Simulation summary

crystal	symmetry	method	remark	result
LuFeAl2	Cmcm	DFT (r2SCAN)	-	maximum local moment m_max 2.29 μB; saturation magnetisation μ_0M_s 0.35 T; magnitude of the spin polarization at the Fermi level 41 %; magnetic energy difference ΔE = E_other − EFM (lowest-energy other order) 10 meV per magnetic atom
trigonal Mg6Ni3Fe2O12	P-3m1, no. 164	r2SCAN+U	the magnetic order is undecided	maximum local moment m_max 3.93 μB; saturation magnetisation μ_0M_s 0.14 T; magnetic energy difference ΔE = E_other − EFM (lowest-energy other order) -66 meV per magnetic atom